Computed values

When calcium on the aluminum site in ordered In₀.₁₂₅Al₀.₈₇₅N in No. 8 (an ordered alloy, on the 2a site with 4 N neighbours at a mean 1.91 Å) is calculated with HSE06, the distance from the Ca atom to its nearest neighbour, N (charge 0) is 2.22 Å, the displacement of the Ca atom from the lattice site (charge 0) is 0.08 Å, the distance from the Ca atom to its nearest neighbour, N (charge -1) is 2.21 Å and the displacement of the Ca atom from the lattice site (charge -1) is 0.04 Å.
We ran r²SCAN+rVV10 on calcium on the boron site in hexagonal BN and found that its distance from the Ca atom to its nearest neighbour, N (charge +1) is 2.27 Å, its displacement of the Ca atom from the lattice site (charge +1) is 1.40 Å, its distance from the Ca atom to its nearest neighbour, N (charge 0) is 2.16 Å, its displacement of the Ca atom from the lattice site (charge 0) is 1.21 Å, its distance from the Ca atom to its nearest neighbour, N (charge -1) is 2.16 Å and its displacement of the Ca atom from the lattice site (charge -1) is 1.21 Å.
We ran DD-RSH-CAM on calcium on the silicon site in beta-Si₃N₄ (remark: this charge state isn't settled) and found that its distance from the Ca atom to its nearest neighbour, N (charge -1) is 2.20 Å, its displacement of the Ca atom from the lattice site (charge -1) is 2.07 Å, its distance from the Ca atom to its nearest neighbour, N (charge -2) is 2.11 Å and its displacement of the Ca atom from the lattice site (charge -2) is 0.18 Å.